DFT results

* BaSr$_{3}$Zn$_{2}$ in P4mm, No. 99: AM05 density of electronic states g(E) within roughly 0.2 eV on either side of the Fermi level 0.831 states/eV per atom
* fluorite-type CoSi2 in Fm-3m: DFT-r2SCAN density of electronic states g(E) within roughly 0.2 eV on either side of the Fermi level 0.325 states/eV per atom, mean Fermi speed 7.856 10⁵ m/s, direction-averaged Drude plasma frequency 6.550 eV, ⟨ρλ⟩ (orientational average) 9.334 10⁻¹⁶ Ω m²; vs observed: plasma energy 5.8 eV (optical)